{"formula": "the B20 CoSi(001) / 7.8 O atoms per nm² / B20 CoSi(001) junction", "case": "listed from the bottom up, close-packed rows parallel", "xc": "DFT (r2SCAN)", "remark": "an idealized interface; a lower structure may exist", "Bader charge of interlayer O, averaged over atoms [e]": -1.66, "minimum O-Si internuclear distance [Å]": 1.63, "minimum O-Co internuclear distance [Å]": 1.91}